DFT results

Calculations on Hg substituting for Ag (site 2 of 4) in AgVO3 [P1] (1 in 8) with vdW-DF-cx yield a total spin magnetic moment of the cell of 0.993 μ_B and a largest on-site spin moment of 0.284 μ_B.
Calculations on a SrZn$_{2}$GeSi(100) slab [I4mm] (4.3 Å thick) with DFT-HSE06 (remark: doubtful: it includes the strain energy of another functional's geometry) yield a surface energy of 0.86 J/m².
Calculations on a neutral H interstitial in YSb$_{4}$Te$_{7}$ [P-3m1] (calculated in a cell of 36 atoms) with rVV10 yield an electronic density of states near the Fermi level (within about 0.4 eV) of 0.347 states/eV per atom.
With DFT (LDA), we obtain for HfTiS3Se [P1] a theoretical bandgap energy of 0.00 eV.